First-principles data

| compound | case | functional | remark | mean E_seg per solute atom (vs. most stable site in bulk RuAl, negative = bound) [eV] |
|---|---|---|---|---|
| C-doped asymmetric Σ75 (3 -4 0)/(2 -11 10) grain boundary (52.2°) in CsCl-type RuAl | lowest arrangement found, 4.5 solute atoms per nm² | r2SCAN | not checked against measurements; the solute changed the boundary's structure; a lower structure may exist | -1.23 |